DFT results

B$_2$Mn$_3$O$_8$Ti (space group Pmc2$_1$) by PBE+U -> unit-cell edge length a 3.232 Å, b lattice parameter 9.640 Å, unit-cell parameter c 9.758 Å
Co$_9$TaTiW (space group P3m1), +2.4% uniaxial strain along [0001], other dimensions held by DFT (PBEsol) -> average DOS within approximately ±0.4 eV of the Fermi level 1.119 states/eV per atom, E$_{strained}$ − E$_{unstrained}$ 9.983 meV per atom, uniaxial stress σ (positive in tension) 11.80 GPa
B2 HfRu (space group Pm$\bar{3}$m), -3% biaxial strain in the (110) plane by PW91 -> average DOS within approximately ±0.2 eV of the Fermi level 0.241 states/eV per atom, E$_{strained}$ − E$_{unstrained}$ 35.50 meV per atom, average in-plane normal stress (+ tensile, − compressive) -11.64 GPa
AgBiI4 (space group Imma), +4.5% shear strain between [100] and [001] by r2SCAN meta-GGA (remark: doubtful) -> hole effective mass (harmonic mean over directions) 1.209 m₀